| compound | symmetry | method | result |
|---|---|---|---|
| Mn2IrO4 | Cmmm | DFT (r2SCAN) | density ρ 7.697 g/cm^3; average nearest-neighbor distance 2.064 Å; unit-cell edge length a 6.098 Å; b lattice parameter 8.276 Å; length of lattice vector c 3.130 Å; avg. distance from Mn to its 6 NNs 2.149 Å |
| Hf3Zr3RuS | P1 | DFT (r2SCAN) | density ρ 9.508 g/cm^3; average nearest-neighbor distance 2.492 Å; unit-cell edge length a 5.207 Å; b lattice parameter 5.884 Å; length of lattice vector c 5.887 Å; mean nearest-neighbour distance of Zr 2.447 Å |